At the r2SCAN+rVV10 level, orthorhombic BiVN2Br2 [Amm2] shows a highest spin magnetic moment among all atomic sites of 2.127 μB.
According to PBEsol, rhombohedral Fe2Co4InPb [R-3m] has a highest spin magnetic moment among all atomic sites of 2.958 μB.
According to r²SCAN, a two-dimensional (2D) nanosheet of GeCrTe3 (+2% in-plane biaxial strain) has a highest spin magnetic moment among all atomic sites of 3.058 μB.
At the r²SCAN level, orthorhombic Ni3Al2TiO8 [Pmc21] shows a highest spin magnetic moment among all atomic sites of 1.670 μB.
According to r²SCAN, trigonal Li14Mn2O9 [P-3] has a highest spin magnetic moment among all atomic sites of 4.320 μB.
According to r²SCAN, hexagonal K3Fe2F9 [P-62c] has a highest spin magnetic moment among all atomic sites of 4.240 μB.
According to rVV10, a two-dimensional (2D) nanosheet of MnCl2 (remark: not the ground state) has a highest spin magnetic moment among all atomic sites of 4.454 μB.
At the PBEsol level, Ti3VO8 [Cmmm] (+2.4% biaxial strain in the (100) plane, other dimensions held) shows a highest spin magnetic moment among all atomic sites of 0.852 μB, an E(ε) − E(0) of 20.91 meV atom⁻¹ and an average of the two in-plane principal stresses (tension taken as positive) of 13.35 GPa.
At the PBE level, cubic Sr2TiMnO6 [Fm-3m] (remark: not the ground state) shows a highest spin magnetic moment among all atomic sites of 2.469 μB.
At the PBE+U level, Ca5V2BiO10 [P1] shows a highest spin magnetic moment among all atomic sites of 1.800 μB.
According to r²SCAN, tetragonal Ba2IrMnO6 [I4/mmm] has a highest spin magnetic moment among all atomic sites of 4.320 μB.
According to PBE, tetragonal V3AsP [P4/m] has a highest spin magnetic moment among all atomic sites of 0.980 μB.
At the PBE level, Ba2LaRuSe6 [R-3] (at 1.5 GPa) (remark: doubtful) shows a highest spin magnetic moment among all atomic sites of 1.354 μB.
According to PBE, hexagonal Cu2NiSe3 [P-6m2] (pressure: 6 GPa) has a highest spin magnetic moment among all atomic sites of 0.333 μB.
According to HSEsol, hexagonal MoVS4 [P-6m2] has a highest spin magnetic moment among all atomic sites of 0.970 μB.
At the PBE+U level, tetragonal EuFe4B4 [P42/n] shows a highest spin magnetic moment among all atomic sites of 6.610 μB.